| Formula | Symmetry | System | Theory | Remark | Result |
|---|---|---|---|---|---|
| Cd2Zn3SSe4 | C2, #5 | - | Stillinger-Weber (force field) | - | G_H 32.00 GPa; aggregate Young's modulus Y (VRH) 82.52 GPa; ν_VRH 0.290; aggregate compressional wave velocity V_P 4.511 km s⁻¹; transverse acoustic velocity v_T in polycrystalline form 2.455 km s⁻¹; elastic-constant Debye temperature T_D 282.5 K |
| Sc3C | R-3m, #166 | - | PBEsol | - | ΔH_f -0.3 eV atom⁻¹ |
| Hf6TiC7 | R-3m, #166 | neutral interstitial H atom (H_i), 42-atom host supercell | r2SCAN | - | maximum atomic displacement in the host lattice 0.113 Å |
| RuCoNi2 | R-3m, #166 | (10-10) facet, 6.6 Å thick | optPBE-vdW | - | calculated bandgap energy 0.0 eV |
| ScMn3Rh3P4 | P-6m2, #187 | - | PBEsol | - | atomic volume 13 Å^3/atom |
| 2H-molybdenum(IV) selenide | - | Na-for-Mo substitution (Na_Mo), 1/8 substitution | PBEsol | doubtful: it includes the strain energy of another functional's geometry | substitution energy 4.4 eV |
| Li3Tl12SF14 | P1, #1 | - | LMBJ | - | maximum local spin moment 0.425 μB |
| LuNiIn | P-62m, #189 | - | r2SCAN | - | atomic volume 19 Å^3/atom |
| Ru5Rh | P-6m2, #187 | neutral interstitial N atom (N_i), in the rhodium-rich limit, using a cell of 54 atoms | HSE06 | doubtful: it includes the strain energy of another functional's geometry | defect formation enthalpy ΔH_f 2.0 eV |
| Cs2RbScF6 | Fm-3m, #225 | (110) facet, 9.9 Å thick | HISS+SOC | - | calculated lowest direct bandgap 8.077 eV |
| CoCu | R3m, #160 | Au-for-Cu substitution (Au_Cu) (site 4 of 4), 25% Au-doped | PBEsol | - | near-Fermi-level density of states (DOS, window half-width ≈ 0.4 eV) 0.887 states/eV per atom; spin polarization around the Fermi energy -61.68 %; net magnetic moment of the simulation cell (spin only) 6.462 μB; maximum local spin moment 1.698 μB |
| K2Pd2CoS4 | Fmmm | - | PBEsol | - | lowest ω_opt(Γ) (< 0 if imaginary) 66.82 1/cm |